[r²SCAN] a-In-Sn-O (In:Sn = 5:1) containing an H_i defect, q = +1, H attached to an O that binds Sn at 2.14 Å, In at 2.23 Å and In at 2.59 Å, with the second-nearest O 1.64 Å from H (remark: a learned potential made the glass; this method's wavenumbers just missed their lab check): O-H stretching vibration wavenumber without anharmonic correction = 3175 1/cm, d_O-H = 0.989 Å, q_Bader(H) = 0.59 e